| Compound | Symmetry | Case | Theory | Remark | Solution energy without ZPE correction [eV] | E_sol (with ZPE) [eV] |
|---|---|---|---|---|---|---|
| cubic RuAl | Pm-3m | C_i, most stable position, C coordination: 2 Al + 4 Ru, C precursor: CH4, by-product: H2 | r2SCAN | not checked against measurements | 2.52 | 1.97 |